Relaxed structures from a DFT study of one impact of a neutral 15 eV Ar atom on Si0.5Ge0.5(100)-(2×1), with one Cl on each dimer atom; incident along the normal, aimed at a point 0.1 Å from the middle of the widest gap between the top atoms, on a line that passes 1.85 Å from Ge 1.2 Å below the top and 0.23 Å from Ge 2.5 Å below the top

They can include metastable forms, forms that only their symmetry keeps from distorting, and reference structures, such as a clean host or a free molecule. Many lattices were held, and may come from another functional. Learned potentials proposed many of the starting structures, and made any amorphous part.

A slab after an impact (16 Cl, 56 Ge, 32 H and 56 Si atoms), relaxed in r2SCAN with the first 64 atoms held:
160
Lattice="11.0667 11.0667 0 -11.0667 11.0667 0 0 0 25.2" pbc="T T F"
H -0.812 1.961 2.027
H 0.814 3.579 2.035
H -3.577 4.716 2.039
H 1.926 4.693 2.019
H -1.945 6.337 2.039
H 3.593 6.367 2
H -6.345 7.495 2.027
H -0.819 7.492 2.04
H 4.722 7.495 2.027
H -4.719 9.117 2.04
H 0.82 9.111 2.042
H 6.348 9.117 2.04
H -9.136 10.231 2.012
H -3.603 10.232 2.009
H 1.931 10.231 2.012
H 7.464 10.232 2.009
H -7.471 11.91 2.008
H -1.937 11.904 2.006
H 3.596 11.91 2.008
H 9.13 11.904 2.006
H -6.362 12.985 2.013
H -0.812 13.028 2.027
H 4.704 12.985 2.013
H 0.814 14.645 2.035
H -4.697 14.669 2.013
H 6.37 14.669 2.013
H -3.577 15.783 2.039
H 1.926 15.76 2.019
H -1.945 17.403 2.039
H 3.593 17.434 2
H -0.819 18.559 2.04
H 0.82 20.177 2.042
Si 0 2.767 2.954
Si -2.767 5.533 2.954
Ge 2.767 5.533 2.954
Si -5.533 8.3 2.954
Si 0 8.3 2.954
Si 5.533 8.3 2.954
Ge -8.3 11.067 2.954
Ge -2.767 11.067 2.954
Ge 2.767 11.067 2.954
Ge 8.3 11.067 2.954
Ge -5.533 13.833 2.954
Si 0 13.833 2.954
Ge 5.533 13.833 2.954
Si -2.767 16.6 2.954
Ge 2.767 16.6 2.954
Si 0 19.367 2.954
Si 1.383 1.383 4.337
Ge -1.383 4.15 4.337
Si 4.15 4.15 4.337
Si -4.15 6.917 4.337
Si 1.383 6.917 4.337
Si 6.917 6.917 4.337
Ge -6.917 9.683 4.337
Ge -1.383 9.683 4.337
Ge 4.15 9.683 4.337
Ge 9.683 9.683 4.337
Ge -4.15 12.45 4.337
Si 1.383 12.45 4.337
Ge 6.917 12.45 4.337
Ge -1.383 15.217 4.337
Si 4.15 15.217 4.337
Si 1.383 17.983 4.337
Si 2.724 2.804 5.661
Ge -5.529 5.532 5.714
Si 0.047 5.515 5.688
Si -2.808 8.301 5.677
Ge 2.754 8.282 5.733
Si 8.259 8.301 5.678
Si -5.52 11.048 5.703
Si 5.547 11.048 5.702
Si 2.725 13.872 5.661
Ge -5.53 16.599 5.714
Si 0.048 16.58 5.69
Ge 2.754 19.348 5.732
Ge 0.001 0.041 5.755
Ge -2.738 2.743 5.778
Ge 0.002 11.108 5.755
Ge -2.739 13.811 5.777
Ge -1.406 6.895 6.975
Ge -6.953 12.45 6.972
Ge 4.116 12.45 6.973
Ge -1.405 17.961 6.977
Si 1.36 4.124 7.111
Si -4.13 4.163 7.054
Si -9.669 9.698 7.05
Ge -4.162 9.668 7.149
Si 1.398 9.699 7.051
Ge 6.904 9.667 7.149
Si -4.129 15.232 7.054
Si 1.361 15.19 7.113
Si -1.356 1.397 7.213
Ge -6.903 6.922 7.205
Ge 4.161 6.92 7.207
Si -1.357 12.464 7.211
Si -2.786 5.538 8.362
Ge -0.007 8.314 8.354
Si -8.3 11.054 8.357
Si 2.769 11.055 8.357
Ge -5.53 13.84 8.353
Ge 5.538 13.838 8.354
Si -2.786 16.606 8.364
Ge -0.01 19.381 8.354
Si 0.028 2.764 8.554
Ge 2.722 5.489 8.578
Si -5.528 8.306 8.623
Si 5.539 8.306 8.625
Ge -2.735 11.061 8.61
Ge 8.333 11.058 8.613
Si 0.027 13.829 8.555
Ge 2.727 16.558 8.576
Si -4.091 6.85 9.834
Si -6.965 9.768 9.83
Si 4.1 9.767 9.831
Si -9.634 12.36 9.801
Si 1.433 12.357 9.802
Si -4.092 17.915 9.837
Ge -1.422 4.222 9.855
Ge 1.3 6.962 9.913
Si -1.293 9.624 9.874
Ge -4.236 12.483 9.922
Ge 6.83 12.483 9.922
Ge -6.849 15.169 9.915
Ge 4.219 15.167 9.915
Ge -1.424 15.286 9.855
Ge 1.298 18.028 9.911
Si -1.292 20.69 9.879
Ge -3.318 3.325 11.127
Si -5.035 5.103 11.1
Si -0.514 6.028 11.126
Ge -2.244 7.779 11.073
Ge -8.822 8.882 11.074
Ge 2.242 8.883 11.081
Si -10.591 10.611 11.053
Si 0.47 10.609 11.054
Si -6.055 11.512 11.104
Si 5.011 11.51 11.104
Ge 3.27 13.25 11.079
Ge -7.797 13.253 11.08
Ge -3.319 14.391 11.131
Si -5.035 16.167 11.104
Si -0.512 17.089 11.128
Ge -2.241 18.84 11.073
Cl -0.031 0.071 12.969
Cl -5.521 5.644 13.015
Cl 5.543 5.641 13.02
Cl -5.582 11 13.027
Cl 5.484 10.996 13.029
Cl -0.033 11.134 12.973
Cl -0.052 5.536 13.061
Cl -2.785 8.312 13.104
Cl 8.284 8.3 13.104
Cl -8.322 8.414 13.131
Cl 2.743 8.403 13.138
Cl -8.359 13.761 13.112
Cl 2.71 13.758 13.11
Cl -0.045 16.594 13.059
Cl -2.822 2.853 13.182
Cl -2.82 13.92 13.186
